First-principles data

Crystal, System, Theory, Remark, Result
a-In–Ga–Zn–O with cation ratio In:Ga:Zn = 10:1:1, "O atom (bonded to 2 In and 1 Zn at 1.90 to 2.14 Å), pristine, quenched model 5", DFT (r2SCAN), such values missed their lab check; a learned potential made the glass, C_Q (e²qQ/h) of ¹⁷O -5.97 MHz; electric-field-gradient (EFG) asymmetry η 0.60
In-Zn-O in the amorphous phase (In:Zn at. ratio 5:1), "O atom (bonded to 4 In at 2.12 to 2.62 Å), pristine, quenched model 3", HSE06 on r²SCAN geometries, such values missed their lab check; a learned potential made the glass, C_Q (e²qQ/h) of ¹⁷O 3.93 MHz
In-Ga-O in the amorphous phase (In:Ga at. ratio 1:1), "O atom (bonded to 1 In and 2 Ga; 3.97 Å from the defect) at interstitial H (charge +1; as a hydroxyl; nearest metals Ga at 2.3 Å, Ga at 2.5 Å, In at 2.7 Å, In at 2.8 Å and Ga at 3.3 Å)", LAK on r²SCAN geometries, such values missed their lab check; a learned potential made the glass; includes a lasting rearrangement of the glass, C_Q (e²qQ/h) of ¹⁷O 5.04 MHz
amorphous In-Zn oxide (In:Zn = 1:2), "O atom (bonded to 1 In and 3 Zn; 3.03 Å from the defect) at an O vacancy (charge +2; the missing O was bonded to 2 In and 2 Zn; nearest metals In at 2.4 Å, In at 2.4 Å, Zn at 2.5 Å, Zn at 2.5 Å and Zn at 2.8 Å)", HSE06 on r²SCAN geometries, such values missed their lab check; a learned potential made the glass; includes a lasting rearrangement of the glass, C_Q (e²qQ/h) of ¹⁷O 1.44 MHz